First-principles data

Na3Li2ReO6 in C2 by PBE0 (remark: doubtful: it includes the strain energy of another functional's geometry) => energy relative to the composition-weighted average of Na5ReO6 and Li5ReO6 in their C2/m forms 25.00 meV atom⁻¹